Within r2SCAN molecular dynamics, a recoiling O atom in SiO2 (α-quartz structure, bonded to 2 Si, 180-atom cell at 0 K, kicked about 3° off the line of one of its bonds, away from that neighbour, 43° from pointing at a bonded neighbour, 109° from the c axis, on a line that passes 1.1 Å from the Si atom 1.2 Å ahead, one trajectory after a recoil of 18.8 eV) is found to have a number of vacant O sites left of 1, a number of vacant Si sites left of 0.00, a number of atoms left out of place (interstitial, shifted or on another element's site) of 3, a number of atoms that took a like atom's site of 0.00 and a final distance of the struck atom from its site of 1.9 Å.